DFT results

compound, symmetry, functional, ΔEf [eV per atom]
MoReSe4, "P-6m2, #187", PBE+D3(BJ), -0.38